{"compound": "beta-silicon carbide", "system": "copper-on-carbon substitution (CuC), charge +3, Cu relaxed off the site, like an interstitial beside a vacancy, no free-carrier scattering, 1e20 defects/cm³", "method": "PBEsol (partly with r²SCAN force constants) + T-matrix and Boltzmann transport", "remark": "the same calculation in r2SCAN missed its lab check on dopants that give free carriers; may not be converged in the phonon mesh; from a small supercell, whose images affect the defect strongly", "κ_lat at 300 K with the defects modeled as pure mass disorder [W m-1 K-1]": 238}
{"compound": "TiSi2", "space_group": "Fddd", "system": "Li on Si's site, rich limits set by the pure elements or spontaneous vacancies, ignoring other compounds", "method": "r2SCAN", "remark": "not checked against measurements", "heat of solution of bulk lithium at the Ti-rich limit [eV]": 0.72, "heat of solution of bulk lithium at the Si-rich limit [eV]": 1.51}
{"compound": "TiO2 in the rutile structure with W on 1 of the Ti sites and N on 2 of the O sites in 8 formula units", "system": "lowest arrangement found, stress-free, space group Cm", "method": "PBEsol", "remark": "not checked against measurements", "lowest Γ-point optical phonon frequency (24-atom cell, no LO-TO splitting) [cm⁻¹]": 36, "highest zone-centre optical phonon frequency in the 24-atom cell without LO-TO splitting [cm⁻¹]": 1008}
{"compound": "gas-phase reaction MoHF5 → MoF4 + HF", "method": "ωB97M-V//PBE0-D3(BJ)", "remark": "not checked against measurements; the products need a change of spin", "ΔH‡ (298 K), one step [kJ mol⁻¹]": 62.7, "single-step Gibbs free energy barrier at 298 K and 1 bar [kJ mol⁻¹]": 60, "single-step Gibbs free energy barrier at 500 K and 1 bar [kJ mol⁻¹]": 59, "single-step Gibbs free energy barrier at 700 K and 1 bar [kJ mol⁻¹]": 58}
{"compound": "otherwise clean 2×1-reconstructed Si(001) under an in-plane strain of +3.0%", "system": "reaction PH2* → PH* + H* (decomposition of an adsorbed fragment; the group's H moves to a surface Si atom that is two bonds from its site, and its P atom bonds to a surface Si atom that is two bonds from its site) at the two atoms of one dimer (Si-PH2 and Si-H), 2.51 nm² cell", "method": "HSE06-D3(BJ)//r²SCAN+rVV10", "remark": "not checked against measurements; a bare dimer is flat rather than buckled in some state; a structure isn't fully relaxed; its electronic state is in doubt; on this stretched face a flat dimer may be lower", "net energy change on reaction, ΔE [eV]": -0.25}
{"compound": "gaseous MoMeF", "system": "name: fluoro(methyl)molybdenum", "method": "CCSD(T)//ωB97X-D3(BJ)", "remark": "not checked against measurements", "IP_vert [eV]": 8.21, "adiabatic ionization potential [eV]": 8.11}
{"compound": "amorphous In-Zn-O with In:Zn = 1:1", "system": "O vacancy (charge +1; the missing O was bonded to 4 In; nearest metals In at 2.1 Å, In at 2.3 Å, In at 2.4 Å, In at 2.4 Å and Zn at 3.3 Å)", "method": "HSE06", "remark": "not checked against measurements; a learned potential made the glass; it may ionize in a larger cell", "energy above the average of the two neighbouring charge states (positive values indicate a form that is never stable) [eV]": 0.84}
{"compound": "third transition state in the aqueous cleavage of the Ge-F bond of Ge(OH)3-F by H2O2 (keeping its O-O bond)", "system": "3 further explicit waters, etchant at 1 mol/L, associative path; at this point: Ge-F breaks and 2 H transfers", "method": "ωB97M-V/SMD//B3LYP-D4", "Ge–F(leaving group) Wiberg bond index": 0.14, "intrinsic atomic orbital partial charge on the central germanium atom [e]": 1.76, "leaving F atom charge (IAO) [e]": -0.59}
{"compound": "bond scission of adsorbed CHCHCH(O)CHCCC that gives CCHCH(O)CHCCC* and H* on ruthenium (10-11)", "method": "harmonic transition-state theory on RPBE//rev-vdW-DF2", "log10 of the forward rate coefficient in s⁻¹ at 200 °C": 11.7, "log10 of the forward rate coefficient in s⁻¹ at 300 °C": 12.0, "log10 of the forward rate coefficient in s⁻¹ at 400 °C": 12.2, "log10 of the site-normalized backward rate constant in s⁻¹ at unit coverages, 300 °C": 5.1}
{"compound": "vacancy–substitutional complex V_Te–W_Mo in a freestanding 2H-MoTe2 sheet", "method": "dielectric-dependent range-separated hybrid r²SCAN", "remark": "such values missed their lab check", "E(+/0) - E_VBM [eV]": -0.29, "donor ionization energy (+/0) [eV]": 2.19, "vacuum-referenced (+1/0) charge transition level [eV]": -5.69, "acceptor ionization energy (0/-) [eV]": 1.34, "E_CBM - E(0/-) [eV]": 0.56, "vacuum-referenced (0/-1) charge transition level [eV]": -4.06}
{"compound": "the gas-phase reaction SiCl3(Me-amd) → SiCl2(Me-amd) + Cl", "system": "Me-amd: N,N'-dimethylacetamidinato", "method": "a collision-limit estimate on r²SCAN-D4//PBE0-D3(BJ)", "remark": "not checked against measurements", "upper bound on log10(k∞/s⁻¹) at 200 °C": -30.2, "upper bound on log10(k∞/s⁻¹) at 300 °C": -21.8, "upper bound on log10(k∞/s⁻¹) at 400 °C": -16.0}
{"compound": "anatase TiO2", "space_group": "I41/amd", "system": "Cu on Ti's site, charge -1, spin 1, about D2d symmetry, nucleus: Ti with 6 O at 1.87 to 1.98 Å, 3.74 Å from the atom with the most spin, mean of 4 alike", "method": "PBEsol on HSE06 geometries", "local spin population from Voronoi analysis [electrons]": 0.023}
{"compound": "InGaZnO4 in the amorphous phase", "system": "O atom (bonded to 1 In, 2 Ga and 1 Zn; 3.33 Å from the defect) at an O vacancy holding one H (charge -1; as H on metal; the missing O was bonded to 2 In, 1 Ga and 1 Zn; nearest metals In at 1.6 Å, In at 2.0 Å, Zn at 2.2 Å, Ga at 3.3 Å and Ga at 3.4 Å)", "method": "r2SCAN", "remark": "such values missed their lab check; a learned potential made the glass; metals trap two of the electrons, and in HSE06 such forms are almost never as stable as charge +1", "nuclear quadrupole coupling constant C_Q of ¹⁷O [MHz]": 3.14, "EFG asymmetry parameter η": 0.70}
{"compound": "amorphous 1:4:1 indium-gallium-zinc oxide", "system": "In atom (neighbours O at 2.03, 2.08, 2.11, 2.13 and 2.16 Å; nearest metal Ga at 2.85 Å; 4.74 Å from the defect) at an O vacancy holding one H (charge 0; as H on metal; the missing O was bonded to 1 In, 1 Ga and 1 Zn; nearest metals Ga at 1.7 Å, In at 1.8 Å, Zn at 2.1 Å, Ga at 3.5 Å and Zn at 3.6 Å)", "method": "r2SCAN", "remark": "a learned potential made the glass; it may ionize in a larger cell; this form is never the stable one in HSE06", "s contribution to the local spin moment in the PAW sphere [electrons]": 0.003, "on-site p spin magnetisation within the PAW radius [electrons]": 0.002, "d spin density integrated over the atom's PAW sphere [electrons]": 0.001}
{"compound": "PI⁻ + O dissociation channel of electron attachment to an isolated POI molecule", "method": "ωB97M-V//ωB97X-D3(BJ)", "remark": "not checked against measurements", "thermodynamic energy threshold E_thr at 0 K [eV]": 4.88}
{"compound": "Li2PdGa", "space_group": "F-43m", "system": "r2SCAN structure", "method": "r²SCAN+SOC", "average Fermi velocity [×10⁵ m/s]": 9.69}
{"compound": "gaseous Rh(PMe3)", "system": "name: (trimethylphosphine)rhodium", "method": "PBE0-D3(BJ)//ωB97X-D3(BJ)", "remark": "not checked against measurements; more diffuse functions might bind the anion more; the ion is at best metastable", "adiabatic electron affinity (EA_a) [eV]": 0.22, "anion vertical detachment energy [eV]": 0.32}
{"compound": "gaseous ZnEt(NCO)⁻", "system": "doublet, anion of: ethyl(isocyanato)zinc", "method": "ωB97X-D3(BJ)", "distance between the central Zn atom and a coordinating C atom [Å]": 2.040, "interatomic distance d(Zn-N) [Å]": 1.992, "carbon–zinc–nitrogen angle [degrees]": 116}
{"compound": "interstitial Cl in amorphous In-Zn oxide (In:Zn = 1:2)", "system": "at a site where it rests at charge -1 as a chloride ion, with Cl bonded to Zn at 2.26 Å, Zn at 2.58 Å, Fermi level at the conduction band minimum, against ½Cl2", "method": "HSE06", "remark": "a learned potential made the glass; not checked against measurements; one site in one model; includes a lasting rearrangement of the glass", "formation energy of the defect in the -1 charge state [eV]": -0.67}
{"compound": "elementary step Al(C2H5)3F* → Al(C2H5)2F* + C2H5* on Al-terminated γ-phase TiAl(110)", "method": "harmonic transition-state theory on optB88-vdW//rev-vdW-DF2", "remark": "the same calculation in rev-vdW-DF2 missed its lab check on barriers", "log10 of the forward rate coefficient in s⁻¹ at 200 °C": 4.4, "log10 of the forward rate coefficient in s⁻¹ at 300 °C": 5.7, "log10 of the forward rate coefficient in s⁻¹ at 400 °C": 6.6, "log10 of the site-normalized backward rate constant in s⁻¹ at unit coverages, 300 °C": 4.6}
{"compound": "amorphous In-Ga-Zn oxide (In:Ga:Zn = 1:3:6)", "system": "O atom (of a hydroxyl; neighbours Zn at 1.94 Å (which has 4 O), Zn at 2.03 Å (5 O), Zn at 2.07 Å (4 O); H at 1.020 Å; 1.02 Å from the defect) at interstitial H (charge +1; as a hydroxyl; nearest metals Zn at 2.2 Å, Zn at 2.4 Å, Zn at 2.4 Å, Ga at 2.6 Å and Zn at 2.8 Å)", "method": "r²SCAN ΔSCF", "remark": "a learned potential made the glass; includes a lasting rearrangement of the glass; without the cell's charged background, about 0.2 eV higher per unit of positive charge", "O 1s chemical shift in binding energy, referenced to the average of all O sites in the defect-free film [eV]": 1.26}
{"compound": "SiO2(101) surface (α-cristobalite) bearing 4.9 OH/nm² as single silanols", "system": "reaction O-AlEt2* → O-AlHEt* + CH2=CH2 (β-hydride elimination; following O-H* + AlEt3 → O-AlEt2* + C2H6; the grafted Al is bonded to one O and one OH of the surface), 1.63 nm² cell", "method": "transition-state theory on ωB97M-V//r²SCAN+rVV10 with a CCSD(T) cluster correction", "remark": "not checked against measurements", "log10(k/s⁻¹) at 100 °C": -15.5, "log10(k/s⁻¹) at 200 °C": -9.4, "log10(k/s⁻¹) at 300 °C": -5.4, "log10(k/s⁻¹) at 400 °C": -2.6}
{"compound": "aqueous oxidation of the Ge-Ge bond of Ge(GeH3)(SiH3)(OH)-GeH3 (a cluster model of SiGe) by HO2⁻", "system": "3 further explicit waters, etchant at 1 mol/L, one-step oxidation", "method": "ωB97M-V/C-PCM//B3LYP-D4", "remark": "this method missed its lab check", "G_rel of the reactant complex (RC) at 25 °C, with the infinitely separated reactants set to zero [kJ mol⁻¹]": 22.1, "Gibbs energy of the transition state relative to the separated reactants (2 Ge-O bonds form, Ge-Ge breaks, O-O breaks and H transfer, 25 °C) [kJ/mol]": 70.0, "relative Gibbs energy of the post-reaction complex (25 °C, separated reactants as zero) [kJ mol⁻¹]": -345.6}
{"compound": "O-vacancy defect near the SiO2–4H-SiC(1-100) interface", "system": "2.6 Å into the amorphous SiO2 from interface 2, at a site bonded to 2 Si, Fermi level at the VBM of 4H-SiC, against O2 molecules", "method": "HSE06", "remark": "one site in one model; not checked against measurements", "formation energy, charge state +2 [eV]": 5.01, "formation energy, charge state +1 [eV]": 5.51, "formation energy, charge state 0 [eV]": 5.31}